Computed values

ωB97M-V//ωB97X-D3(BJ) run on the gas-phase dissociation ClO3⁺ → ClO2⁺ + O (remark: not checked against measurements) finished: energy of dissociation at 0 K = 1.01 eV
ωB97M-V//ωB97X-D3(BJ) run on the gas-phase dissociation Ni(CO)2(NMe3)⁻ → Ni(CO)2⁻ + NMe3 (remark: not checked against measurements; the double hybrid and the other functionals disagree; more diffuse functions might bind the anion more; the ion is at best metastable; a dipole-bound anion wouldn't show in this basis) finished: energy of dissociation at 0 K = 0.34 eV
ωB97M-V//ωB97X-D3(BJ) run on the gas-phase dissociation CoOCl2⁻ → CoCl2⁻ + O (remark: not checked against measurements; unsure, as CCSD(T) disagrees; the double hybrid and the other functionals disagree) finished: energy of dissociation at 0 K = 3.48 eV
ωB97M-V//ωB97X-D3(BJ) run on the gas-phase dissociation Me2CO⁺ → CH3CO⁺ + CH3, parent molecule: acetone (remark: not checked against measurements) finished: energy of dissociation at 0 K = 0.96 eV
ωB97M-V//ωB97X-D3(BJ) run on gas-phase dissociation MoO2(OiPr)⁻ → MoO(OiPr) + O⁻ (remark: not checked against measurements) finished: energy of dissociation at 0 K = 6.63 eV
ωB97M-V//ωB97X-D3(BJ) run on the gas-phase dissociation MoCp(CO)⁻ → Mo(CO) + Cp⁻ (remark: not checked against measurements; a ground state's spin is unsure) finished: energy of dissociation at 0 K = 3.12 eV
ωB97M-V//ωB97X-D3(BJ) run on gas-phase dissociation Ta(CH2Ph)Cl4⁺ → Ta(CH2Ph)Cl3⁺ + Cl (remark: not checked against measurements) finished: energy of dissociation at 0 K = 1.87 eV
ωB97M-V//ωB97X-D3(BJ) run on gas-phase dissociation Mg(iPr-amd)⁺ → Mg + iPr-amd⁺ (rearranged), iPr-amd: N,N'-diisopropylacetamidinato (remark: not checked against measurements) finished: energy of dissociation at 0 K = 2.25 eV